Computed values

Formula & Case & Functional & Remark & Work of separation on the Al side of the interface, with the Al interfacial layer left behind [J/m²] \\
\hline
coherent interface of Al(111) with Ti-terminated TiN(111) & 1:1 coincidence cell, rotation angle 0°, TiN strained by -5.6% and -5.6% & r²SCAN & not checked against measurements; an idealized interface; the partner is strained, as a thick film wouldn't be & 1.93 \\